Calculated properties

According to ωB97M-V/C-PCM//B3LYP-D4, the aqueous reaction Si(NHSiH3)2F-NHSiH3 + HF2⁻ (Si–N scission, SiN_x cluster model) (plus 3 explicit H2O, etchant conc. 1 M, proceeding associatively) (remark: this method missed its lab check) has a Gibbs energy of the product complex relative to the separated reactants (25 °C) of -38.2 kJ/mol.
At the ωB97M-V/C-PCM//B3LYP-D4 level, the aqueous Si(OSiH3)F2-OSiH3 + HCl reaction (Si–O cleavage, SiO2 cluster model) (reactants plus 3 explicit H2O, preformed etchant complex conc. 1 M, associative mechanism) (remark: this method missed its lab check) shows a Gibbs energy of the product complex relative to the separated reactants (25 °C) of 75.2 kJ/mol.
At the LC-ωPBE-D3(BJ)/SMD//B3LYP-D4 level, the cleavage of the Al–O bond by H2O2 (O–O bond retained) in water for the Al(OH)2(H2O)-OAl(OH)2(H2O) cluster model of Al2O3 (3 additional explicit water molecules, 1 M etchant, pathway in which the metal first binds the incoming group) (remark: this method missed its lab check; includes the metal's uptake of water; the metal may hold too few waters; forms with a further bridge, which can be much lower, were left out) shows a Gibbs energy of the product complex relative to the separated reactants (25 °C) of 14.5 kJ/mol.
According to DLPNO-CCSD(T)/CBS//B3LYP-D4 plus ωB97M-V/SMD solvation, the breaking in water of the silicon–oxygen bond of Si(OH)2F-OSiH3, a cluster mimicking SiO2, by NH2OH binding through its own oxygen (plus 3 explicit H2O, etchant conc. 1 M, proceeding associatively) (remark: this method missed its lab check) has a Gibbs energy of the product complex relative to the separated reactants (25 °C) of 26.4 kJ/mol.
At the ωB97M-V/C-PCM//B3LYP-D4 level, the aqueous oxidation of the Si-Si bond of SiH2-SiH2 in the ring SiH2(SiH2)3 (a cluster model of amorphous silicon) by HO2⁻ (3 further explicit waters, etchant at 1 mol/L, multistep oxidation) (remark: this method missed its lab check) shows a Gibbs energy of the product complex relative to the separated reactants (25 °C) of -543.9 kJ/mol.
According to ωB97M-V/SMD//B3LYP-D4, the aqueous SiF3-GeH3 + HF reaction (Si–Ge cleavage, SiGe cluster model) (plus 3 explicit H2O, etchant conc. 1 M, proceeding associatively) (remark: this method missed its lab check) has a Gibbs energy of the product complex relative to the separated reactants (25 °C) of -84.4 kJ/mol.
At the ωB97M-V/SMD//B3LYP-D4 level, the aqueous GaF2(H2O)-OGa(OH)2(H2O) + H3PO4 reaction (Ga–O cleavage, Ga2O3 cluster model) (3 additional explicit water molecules, 1 M etchant, pathway in which the metal first binds the incoming group) (remark: this method missed its lab check; includes the metal's uptake of water; the metal may hold too few waters; forms with a further bridge, which can be much lower, were left out) shows a Gibbs energy of the product complex relative to the separated reactants (25 °C) of -20.4 kJ/mol.
At the ωB97M-V/C-PCM//B3LYP-D4 level, the aqueous cleavage of the Al-N bond of Al(OH)2(H2O)-NHAl(OH)2(H2O) (a cluster model of AlN) by HF2⁻ with NH4⁺ (3 further explicit waters, etchant at 1 mol/L, its parts already together, a path on which the metal first binds the new group) (remark: this method missed its lab check; includes the metal's uptake of water; the metal may hold too few waters; forms with a further bridge, which can be much lower, were left out) shows a Gibbs energy of the product complex relative to the separated reactants (25 °C) of -116.1 kJ/mol.
According to r²SCAN-D4/SMD//B3LYP-D4, aq. H2O2 oxidation of Ga(OH)2(H2O)-AsH2 (Ga-As bond, GaAs cluster model) (3 extra explicit H2O, [etchant] = 1 M, multistep oxidation pathway) (remark: this method missed its lab check; includes the metal's uptake of water; the metal may hold too few waters) has a Gibbs energy of the product complex relative to the separated reactants (25 °C) of -317.0 kJ/mol.
According to LC-ωPBE-D3(BJ)/SMD//B3LYP-D4, the aqueous cleavage of the Si-O bond of Si(OH)2-O in the ring Si(OH)2O(Si(OH)2O)3 (a cluster model of SiO2) by water (3 further explicit waters, in pure water, associative path) (remark: this method missed its lab check) has a Gibbs energy of the product complex relative to the separated reactants (25 °C) of 6.3 kJ/mol.
At the PBE0-D3(BJ)/SMD//B3LYP-D4 level, the aqueous Ga(OH)2(H2O)-AsH2 + H2SO4 reaction (Ga–As cleavage, GaAs cluster model) (3 additional explicit water molecules, 1 M preassociated etchant, incoming ligand binds to the metal first) (remark: this method missed its lab check; includes the metal's uptake of water; the metal may hold too few waters) shows a Gibbs energy of the product complex relative to the separated reactants (25 °C) of -29.6 kJ/mol.
According to r²SCAN-D4/SMD//B3LYP-D4, the aqueous cleavage of the Si-N bond of Si(OH)3-NHBH2 (a cluster model of SiBN) by HF with H3O⁺ (3 further explicit waters, etchant at 1 mol/L, its parts already together, associative path) (remark: this method missed its lab check) has a Gibbs energy of the product complex relative to the separated reactants (25 °C) of -47.7 kJ/mol.
According to ωB97M-V/C-PCM//B3LYP-D4, Hf–O bond cleavage in the hafnium silicate cluster model Hf(OH)3–OSi(OH)3 by HF with H3O⁺ in aqueous solution (3 additional explicit water molecules, 1 M preassociated etchant, incoming ligand binds to the metal first) (remark: this method missed its lab check; includes the metal's uptake of water; the metal may hold too few waters; forms with a further bridge, which can be much lower, were left out) has a Gibbs energy of the product complex relative to the separated reactants (25 °C) of -119.7 kJ/mol.
At the LC-ωPBE-D3(BJ)/SMD//B3LYP-D4 level, Ga-P bond oxidation in an aqueous medium with HO2⁻ as the oxidant (GaP represented by a Ga(OH)2(H2O)-PH2 cluster) (3 extra explicit H2O, [etchant] = 1 M, multistep oxidation pathway) (remark: this method missed its lab check; includes the metal's uptake of water; the metal may hold too few waters) shows a Gibbs energy of the product complex relative to the separated reactants (25 °C) of -392.6 kJ/mol.
According to PBE0-D3(BJ)/SMD//B3LYP-D4, the reaction in which water, assisted by HF, cleaves the B–F bond of [B(OH)3-F]⁻ in aqueous solution (reactants plus 3 explicit H2O, etchant conc. 1 M, dissociative mechanism) (remark: this method missed its lab check) has a Gibbs energy of the product complex relative to the separated reactants (25 °C) of 26.1 kJ/mol.
At the ωB97M-V/C-PCM//B3LYP-D4 level, the H3PO4-assisted Si-O hydrolysis step in aqueous etching of SiO2 (modeled by the SiF3-OSi(OH)3 cluster) (plus 3 explicit H2O, etchant conc. 1 M, proceeding associatively) (remark: this method missed its lab check) shows a Gibbs energy of the product complex relative to the separated reactants (25 °C) of 22.0 kJ/mol.
At the LC-ωPBE-D3(BJ)/SMD//B3LYP-D4 level, the wet-etch reaction in which aqueous OH⁻ breaks the Ge-Ge bond of germanium modeled as a GeH2(OH)-GeH3 cluster (plus 3 explicit H2O, etchant conc. 1 M, proceeding associatively) (remark: this method missed its lab check) shows a Gibbs energy of the product complex relative to the separated reactants (25 °C) of 17.5 kJ/mol.
According to ωB97M-V/C-PCM//B3LYP-D4, hydrolysis of the Si–Ge bond in the SiGe cluster model Si(GeH3)2(OH)-GeH3 by H2O in aqueous solution (associative pathway in pure water, 3 extra explicit H2O) (remark: this method missed its lab check) has a Gibbs energy of the product complex relative to the separated reactants (25 °C) of -59.0 kJ/mol.
At the r²SCAN-D4/SMD//B3LYP-D4 level, the aqueous cleavage of the Al-O bond of Al(OH)2(H2O)-OSi(OH)3 (a cluster model of a silicate of Al) by NH2OH (by its O) (3 additional explicit water molecules, 1 M etchant, pathway in which the metal first binds the incoming group) (remark: this method missed its lab check; includes the metal's uptake of water; the metal may hold too few waters; forms with a further bridge, which can be much lower, were left out) shows a Gibbs energy of the product complex relative to the separated reactants (25 °C) of -18.6 kJ/mol.
According to r²SCAN-D4/SMD//B3LYP-D4, aqueous-phase silicon–nitrogen bond hydrolysis assisted by H3PO4 in silicon nitride modeled as the Si(NHSiH3)2(NH2)-NH2 cluster (plus 3 explicit H2O, etchant conc. 1 M, proceeding associatively) (remark: this method missed its lab check) has a Gibbs energy of the product complex relative to the separated reactants (25 °C) of -81.4 kJ/mol.
At the PBE0-D3(BJ)/SMD//B3LYP-D4 level, aq. H2O2 oxidation of Al(OH)2(H2O)-SbH2 (Al-Sb bond, AlSb cluster model) (3 extra explicit H2O, [etchant] = 1 M, multistep oxidation pathway) (remark: this method missed its lab check; includes the metal's uptake of water; the metal may hold too few waters) shows a Gibbs energy of the product complex relative to the separated reactants (25 °C) of -422.5 kJ/mol.
At the ωB97M-V/SMD//B3LYP-D4 level, the Zr-N bond-breaking reaction in wet etching of an oxidized zirconium nitride surface (modeled as the cluster ZrF3-NHZr(OH)3) by aqueous HF2⁻ (3 additional explicit water molecules, 1 M etchant, pathway in which the metal first binds the incoming group) (remark: this method missed its lab check; includes the metal's uptake of water; the metal may hold too few waters; forms with a further bridge, which can be much lower, were left out) shows a Gibbs energy of the product complex relative to the separated reactants (25 °C) of -308.6 kJ/mol.
At the ωB97M-V/C-PCM//B3LYP-D4 level, the aqueous cleavage of the B-O bond of B(OH)2-OSi(OH)3 (a cluster model of borosilicate glass) by HF2⁻ with NH4⁺ (reactants plus 3 explicit H2O, preformed etchant complex conc. 1 M, associative mechanism) (remark: this method missed its lab check) shows a Gibbs energy of the product complex relative to the separated reactants (25 °C) of -15.6 kJ/mol.
At the DLPNO-CCSD(T)/CBS//B3LYP-D4 plus ωB97M-V/SMD solvation level, the wet-etch step in which aqueous HF2⁻ breaks the Al-N bond of the AlN cluster model Al(OH)2(H2O)-NHAl(OH)2(H2O) (3 additional explicit water molecules, 1 M etchant, pathway in which the metal first binds the incoming group) (remark: this method missed its lab check; includes the metal's uptake of water; the metal may hold too few waters; forms with a further bridge, which can be much lower, were left out) shows a Gibbs energy of the product complex relative to the separated reactants (25 °C) of -108.7 kJ/mol.